Computed values

Formula; Space group; System; Functional; Remark; Result; experiment
Al₆PAs₃Sb₂; P3m1; +0.8% biaxial strain parallel to (101̄0); DFT (PBE); doubtful: the gap is so narrow that the bands may be inverted; harmonic mean of the directional hole effective masses 0.252 m0; -
Cd₆S₃Se₂Te; Cm; under uniaxial strain of +1% in the [100] direction; DFT-LDA; doubtful: the gap is so narrow that the bands may be inverted; harmonic mean of the directional hole effective masses 0.139 m0; -
ordered HfGe₀.₅Si₀.₅O₄; I4̄m2; -; PBEsol+U; -; harmonic mean of the directional hole effective masses 2.507 m0; -
chalcopyrite CuBS₂; -; -; GLLB-SC; -; harmonic mean of the directional hole effective masses 0.577 m0; -
cubic SrZrO₃; -; -; DFT-LDA; doubtful; harmonic mean of the directional hole effective masses 1.216 m0; -
gold copper bromide AuCuBr₂; P4̄m2; -; PBE+D4; doubtful: the gap is so narrow that the bands may be inverted; harmonic mean of the directional hole effective masses 0.410 m0; -
ordered SrZr₀.₅Hf₀.₅O₃; I4/m; -; DFT (PBEsol); doubtful; harmonic mean of the directional hole effective masses 2.323 m0; -
rock-salt CaSe; Fm3̄m; -; DFT-LDA; -; harmonic mean of the directional hole effective masses 0.377 m0; -
tantalum niobium oxide TaNbO₅; Pm; -; DFT (PBE); doubtful; harmonic mean of the directional hole effective masses 2.242 m0; -
CsCNS; Pnma; strained +3.6% in shear between [010] and [001]; DFT (PBEsol); -; "harmonic mean of the directional hole effective masses 4.118 m0; elastic strain energy 0.137 meV/atom; shear stress 0.043 GPa"; -
tin zinc sulfide SnZnS₂; P6̄m2; -; r²SCAN+rVV10+SOC; doubtful; harmonic mean of the directional hole effective masses 0.506 m0; -
ordered In₀.₅Ga₀.₅BN₂; P3m1; -; DFT (PBEsol); -; harmonic mean of the directional hole effective masses 0.679 m0; -
scandium niobium oxide ScNbO₄; P4̄m2; in the unit cell of YNbO₄; mBJ; doubtful; harmonic mean of the directional hole effective masses 2.132 m0; -
strontium titanium tin oxide Sr₂TiSnO₆; P4mm; -; TPSS; -; harmonic mean of the directional hole effective masses 1.066 m0; -
ordered Hg₀.₂Cd₀.₈Te; I4̄; -; DFT (PBEsol); -; harmonic mean of the directional hole effective masses 0.092 m0; -
Sr2MgGe2O7; P-421m; -; DFT (PBE); doubtful; harmonic mean of the directional hole effective masses 5.640 m0; -
SnSSe; -; two-dimensional crystal, +2.4% uniaxial strain along the shortest lattice vector, other dimensions fixed; DFT (r2SCAN); -; "harmonic mean of the directional hole effective masses 0.424 m0; elastic strain energy 4.891 meV/atom; uniaxial membrane stress (negative in compression) 1.588 N/m"; -
ordered BiSbSe₀.₅Te₂.₅; Pm; -; TPSS; -; harmonic mean of the directional hole effective masses 0.263 m0; -
hexagonal La₂O₃; P3̄m1; +1.6% biaxial strain parallel to (0001); DFT (PBEsol); -; "harmonic mean of the directional hole effective masses 1.700 m0; elastic strain energy 5.530 meV/atom; average in-plane normal stress (+ tensile, − compressive) 3.504 GPa"; -
8H-SiC; -; -; PBE+D3(BJ); -; harmonic mean of the directional hole effective masses 0.630 m0; SiC (α, P63mc): hole mass 1 m_e (weighted average)
rock-salt LiCl; Fm-3m; +4.5% biaxial strain in the (110) plane, other dimensions held; DFT (PBE); doubtful; harmonic mean of the directional hole effective masses 1.178 m0; -
ordered Ge₀.₂Si₀.₈; R3m; ε = +3% along [0001], all other strain components zero; GFN1-xTB (tight binding); -; "harmonic mean of the directional hole effective masses 0.276 m0; elastic strain energy 9.188 meV/atom; uniaxial stress σ (positive in tension) 4.228 GPa"; -
ordered In₀.₂₅Ga₀.₇₅Se₀.₂₅S₀.₇₅; P3m1; -; LDA (VWN); -; harmonic mean of the directional hole effective masses 0.285 m0; -
zirconium tin sulfide ZrSn₃S₈; P3̄m1; -; DFT-LDA; -; harmonic mean of the directional hole effective masses 0.671 m0; -
lead tin titanium oxide Pb₂SnTiO₆; Pmm2; +0.8% biaxial strain parallel to (001); DFT (PBE); doubtful; harmonic mean of the directional hole effective masses 0.684 m0; -
ordered Ba₀.₅Ca₀.₅TiO₃; P4mm; ε = +2% along [110], all other strain components zero; DFT (PBE); doubtful; harmonic mean of the directional hole effective masses 1.642 m0; -
Al2SeS; P-6m2; -; PBE+D3; -; harmonic mean of the directional hole effective masses 0.546 m0; -
strontium lead tin oxide Sr₂PbSnO₆; Fm3̄m; in the unit cell of Sr₂TiSnO₆; DFT (r2SCAN); doubtful; harmonic mean of the directional hole effective masses 0.530 m0; -
cubic perovskite CsPbI₃; -; -; PBE+D3; -; harmonic mean of the directional hole effective masses 0.094 m0; -
InScAsCl; R3m; -; DFT (r2SCAN); -; harmonic mean of the directional hole effective masses 1.219 m0; -
lanthanum silver tantalum oxide LaAgTa₂O₇; I4̄m2; under uniaxial strain of -3% in the [110] direction; r²SCAN+D3(BJ); doubtful; harmonic mean of the directional hole effective masses 3.994 m0; -
GaSc3N4; P-43m; -; revTPSS; -; harmonic mean of the directional hole effective masses 2.469 m0; -